{"compound": "AuPSr", "space_group": "P213", "system": "(001) slab, d_slab = 9.8 Å", "method": "r²SCAN", "EA [eV]": 3.47}